Calculations on Cd5HgSe2Te4 (space group C2) with r²SCAN yield a hole eff. mass (directional harmonic avg.) of 0.179 m_e, a maximum zone-centre vibrational frequency of the computational cell of 169.2 cm^-1 and an enthalpy of mixing ΔH_mix from the I-4m2 end members Hg3SeTe2 and Cd3SeTe2 of 5.503 meV per atom.